Computed values

Within PBEsol at r2SCAN's lattice, a Si–Bi defect pair (Si<sub>i</sub>–Bi<sub>Si</sub>) in diamond cubic Si (charge -1, Cs symmetry, atom: the defect's Si, with 4 Si and 1 Bi as neighbours) (remark: further local modes may be missing) is found to have a largest wavenumber from the one-atom partial Hessian (rest of the 64-site supercell frozen, one k-point) of 360 cm⁻¹.

The reaction O-H* + AlMe2(OiPr) → O-AlMe(OiPr)* + CH4 (AlMe2(OiPr) = isopropoxodimethylaluminium) at a full inhibitor layer of acetylacetone (enol) (bound by Hacac + OH* → C5H7O2* + H2O; 3.6 per nm²), less one molecule per cell, on amorphous Al<sub>2</sub>O<sub>3</sub> film surface with an areal OH density of 7.2/nm² (1.11 nm² supercell) was studied in optB88-vdW//r2SCAN+rVV10 (remark: not checked against measurements; one patch of a glass that a learned potential made; the slab has a lower form), where its ΔE<sub>TS</sub> (vs. separated reactants) equals -0.45 eV, its transition-state energy relative to the adsorbed state equals 0.98 eV, its transition-state energy difference between the inhibited and uninhibited surfaces (inhibited − uninhibited, each at its best site) equals 1.37 eV, its reaction energy to the adsorbed products, relative to the separated reactants equals -1.60 eV and its reaction energy from the separated reactants to the separated products equals -1.58 eV.